Computed values

Task: estimate the r²SCAN+rVV10 result for Rb₃YB₂O₆ in Pnnm.
Answer: cell volume per atom 15 Å³/atom

Task: estimate the r²SCAN+rVV10 result for Ni6SbTe2 in I-4m2.
Answer: cell volume per atom 16 Å³/atom